Calculated properties

interstitial H in amorphous InGaZnO4 of low density (5.53 g/cm³), charge +1, as a hydroxyl whose O is bonded to Ga at 1.93 Å, In at 2.27 Å, with the next O 2.31 Å from H by r2SCAN (remark: a learned potential made the glass; this method's wavenumbers just missed their lab check) → harmonic O-H stretch wavenumber 3586 cm-1, O-H bond length 0.975 Å, Bader charge of H 0.61 e
H interstitial in amorphous In-Ga-Zn-O (In:Ga:Zn = 2:1:3), charge -1 (hydroxyl), O–Zn bond lengths 1.94 and 1.97 Å, H to next O 2.37 Å by r2SCAN (remark: a learned potential made the glass; this method's wavenumbers just missed their lab check) → harmonic O-H stretch wavenumber 3726 cm-1, O-H bond length 0.966 Å, Bader charge of H 0.54 e